First-principles data

compound & symmetry & functional & remark & bulk modulus [GPa] & measured \\
\hline
VZr2Hf2N5 & C2/m, monoclinic & PET-OMat-S (machine-learned potential) & - & 239 & - \\
ZnCo4 & I4/m, tetragonal & MACE-MPA-0 (machine-learned potential) & - & 171 & - \\
Ti4TaAl5 & P4/mmm & SevenNet-l3i5 (machine-learned potential) & - & 119 & - \\
Rh2SrSiAs & I4mm, tetragonal & PBEsol & - & 98 & - \\
Al6NiTi & C2/m, monoclinic & PET-OMat-S (machine-learned potential) & - & 104 & - \\
RuCu3Ni2Pt2 & I4mm, tetragonal & MACE-MPA-0 (machine-learned potential) & - & 189 & - \\
Ag3La5 & P4/mmm, tetragonal & PBEsol & - & 37 & - \\
chalcopyrite InAgS2 & I-42d, tetragonal & BEEF-vdW & - & 47 & bulk modulus 54.1 GPa (chalcopyrite) \\
Sn2Pt2MnLi & P-4m2, tetragonal & PBEsol & - & 102 & - \\
Co2Fe4Mn & R3m, rhombohedral & SevenNet-0 (machine-learned potential) & - & 113 & - \\
Ni2Cu2Pd4Mn & Imm2, orthorhombic & MACE-MPA-0 (machine-learned potential) & - & 155 & - \\
Ag2MgSiTe4 & I-42m, tetragonal & PBEsol & - & 47 & - \\
AlLaS3 & R-3c, rhombohedral & PBEsol & doubtful: the cell is unstable against strain in DFT & 88 & - \\
Pt7CuAg6 & Amm2, orthorhombic & EAM (force field) & - & 150 & - \\
LiBaBiCl6 & P312 & r2SCAN & - & 25 & - \\
AlGa4Pd & I4/mcm, tetragonal & HSE06 & - & 90 & - \\